Calculated properties

At the r2SCAN level, W substituting for Y in monoclinic YAl3N4 (yttrium aluminum nitride) (space group No. 8) (alloy with an ordered atomic arrangement) shows a net atomic charge of W from Bader analysis, defect charge state +3 of 2.47 e, a net atomic charge of W from Bader analysis, defect charge state +2 of 2.18 e, a net atomic charge of W from Bader analysis, defect charge state +1 of 1.85 e and a net atomic charge of W from Bader analysis, defect charge state 0 of 1.49 e.
At the r2SCAN level, interstitial W in wurtzite GaN (space group P63mc) shows a net atomic charge of W from Bader analysis, defect charge state +5 of 2.14 e, a net atomic charge of W from Bader analysis, defect charge state +4 of 1.80 e, a net atomic charge of W from Bader analysis, defect charge state +2 of 1.59 e and a net atomic charge of W from Bader analysis, defect charge state 0 of 1.28 e.
At the r²SCAN+rVV10 level, W substituting for Cd in wurtzite cadmium sulfide (space group No. 186) shows a net atomic charge of W from Bader analysis, defect charge state +3 of 1.79 e and a net atomic charge of W from Bader analysis, defect charge state +2 of 1.64 e.
According to r2SCAN, W substituting for Al in AlAs (aluminum arsenide) has a net atomic charge of W from Bader analysis, defect charge state +1 of 1.02 e.
At the r2SCAN level, W substituting for La in A-lanthanum oxide (remark: this charge state isn't settled) shows a net atomic charge of W from Bader analysis, defect charge state -2 of 1.02 e.
According to r2SCAN, W substituting for Zn in ZnSe (zinc selenide) has a net atomic charge of W from Bader analysis, defect charge state +2 of 1.38 e.
According to r²SCAN+rVV10, interstitial W in rhombohedral Sb2Te3 (space group R-3m) has a net atomic charge of W from Bader analysis, defect charge state +2 of 0.76 e.
At the r2SCAN level, W substituting for Zr in monoclinic zirconia shows a net atomic charge of W from Bader analysis, defect charge state +2 of 3.15 e, a net atomic charge of W from Bader analysis, defect charge state +1 of 2.82 e, a net atomic charge of W from Bader analysis, defect charge state 0 of 2.48 e, a net atomic charge of W from Bader analysis, defect charge state -1 of 2.22 e and a net atomic charge of W from Bader analysis, defect charge state -2 of 1.96 e.
According to r2SCAN, W substituting for In in InN (indium nitride) has a net atomic charge of W from Bader analysis, defect charge state +3 of 2.49 e.
According to r2SCAN, the W interstitial in ferroelectric lithium tantalate (space group No. 161) (remark: the guest may have taken a host atom's site) has a net atomic charge of W from Bader analysis, defect charge state +6 of 3.17 e, a net atomic charge of W from Bader analysis, defect charge state +5 of 2.83 e, a net atomic charge of W from Bader analysis, defect charge state +4 of 2.47 e, a net atomic charge of W from Bader analysis, defect charge state +3 of 2.11 e and a net atomic charge of W from Bader analysis, defect charge state +2 of 1.88 e.
According to r2SCAN, interstitial W in Pb2ZrTiO6 (space group R3m) (remark: this charge state isn't settled) has a net atomic charge of W from Bader analysis, defect charge state +4 of 2.29 e and a net atomic charge of W from Bader analysis, defect charge state +3 of 1.99 e.